| Formula | Symmetry | Method | Remark | Mixing energy relative to LaRh₂Zn₃ and LaRh₂In₃ in the P6/mmm structure [meV/atom] |
|---|---|---|---|---|
| LaRh2ZnIn2 | Cccm | GGA-PBEsol | doubtful: the cell and its end members may not have kept one structure | 11.97 |